Calculated properties

- tetragonal BCoLaN (space group P4/nmm), Al_{B} defect, 1/8 substitution: AM05 average DOS within approximately ±0.4 eV of the Fermi level 0.369 states/eV per atom
- tetragonal Au₄PtY₅ (space group P4/mmm), (101) surface plane, d_slab = 13.9 Å: HSE12s average DOS within approximately ±0.2 eV of the Fermi level 0.520 states/eV per atom
- monoclinic Ag₂Cu₅NiRu₄ (space group Cm): HSE06 (remark: doubtful: it includes the strain energy of another functional's geometry) formation energy from the elements 0.52 eV/atom
- GaAl5As5Sb (space group P3m1), neutral Al-on-Ga antisite, 48-atom cell, from the pure elements: LDA (remark: doubtful: it includes the strain energy of another functional's geometry) formation energy E_f -0.30 eV
- tetragonal K₂NaO₄Sb (space group I-4): AM05 calculated largest eigenvalue gap in the neighborhood of the Fermi level 2.864 eV, calculated HOMO-LUMO energy gap ΔE_HL 2.864 eV
- Cd4S3Te (space group R3m), (11-20) surface, 10.6 Å film: PBEsol calculated E_gap 1.13 eV
- trigonal C₄HfSiTi₂ (space group P3m1): r²SCAN effective mass of electrons 0.67 m_0
- ferroelectric LiNbO₃: vdW-DF-cx bulk modulus B 116 GPa [expt.: bulk modulus 114.9 GPa (trigonal, single crystal, 293 K, Hill average of single-crystal constants, adiabatic, resonance)]
- rhombohedral InMg₂N (space group R-3m), (11-20) surface plane, d_slab = 6.4 Å: HSE06 calculated E_gap 0.00 eV
- rhombohedral Al₄CoNi₂ (space group R-3m), Au_{Ni} defect, 1/8 substitution: r²SCAN average DOS within approximately ±0.4 eV of the Fermi level 0.273 states/eV per atom
- trigonal Al₃CrGe₂La₃ (space group P31m), neutral V_{Ge} defect, simulation box of 27 atoms: PBEsol mean radial shift ⟨Δr⟩ of the defect's first neighbours (negative if inward) 0.010 angstrom, maximum atomic displacement in the host lattice 0.126 angstrom
- ScAu8Ag2 (space group C2/m): PBEsol bulk modulus B 154 GPa
- orthorhombic Ir₂O₈RuW (space group Cmm2), neutral V_{O} defect (site 2 of 4), simulation box of 24 atoms: r²SCAN+rVV10 average DOS within approximately ±0.4 eV of the Fermi level 0.436 states/eV per atom
- bixbyite Gd₂O₃: HSE06 calculated largest eigenvalue gap in the neighborhood of the Fermi level 5.009 eV, calculated HOMO-LUMO energy gap ΔE_HL 5.009 eV, maximum local spin moment 6.878 Bohr magnetons [expt.: band gap 5.3 eV (bixbyite)]
- orthorhombic InScSe₃Zn (space group Cmcm), neutral V_{In} defect, 36-atom cell, chemical potentials of the pure elements: PBEsol formation energy E_f 0.73 eV
- breathing pyrochlore Cr₄CuGaS₈, neutral Cu_{S} defect (next to 3 Cr and 1 Cu), 28-atom cell, chemical potentials of the pure elements: PBEsol (remark: not the ground state) formation energy E_f 3.36 eV
- YTa3N6 (space group P21/m), As substituting for N (site 6 of 6), 1 in 24: LDA (remark: doubtful: it includes the strain energy of another functional's geometry) energy of substitution 5.58 eV
- Pu2Pt2In (space group P4/mbm): optB86b-vdW (remark: not the ground state) average DOS within approximately ±0.2 eV of the Fermi level 3.088 states/eV per atom, spin polarisation near the Fermi level 80.79 %, maximum local spin moment 5.004 Bohr magnetons
- HBiSe2O6 (space group Cc), sheet, 3 layers: HSEsol+SOC effective mass of electrons 1.57 m_0
- rhombohedral Ca₃InNi₈ (space group R3m): HSE06 (remark: doubtful: it includes the strain energy of another functional's geometry) formation energy from the elements -0.08 eV/atom
- monoclinic LaN₂W (space group C2/m): r²SCAN Debye temperature derived from elastic moduli 477.2 K
- Ba6PdN (space group C2/m): r²SCAN average DOS within approximately ±0.4 eV of the Fermi level 0.957 states/eV per atom
- Sc2AlN3 (space group I4/mmm): PBEsol bulk modulus B 218 GPa
- cubic AuCa₂Ga (space group Fm-3m), (110) surface plane, d_slab = 10.2 Å: HSE06 calculated E_gap 0.00 eV